First-principles data

| compound | space group | method | density of states within about 0.2 eV of the Fermi level [states/eV per atom] | mean Fermi velocity [10⁵ m/s] |
|---|---|---|---|---|
| AgSbTe₂ | Amm2 | mBEEF | 0.401 | 7.098 |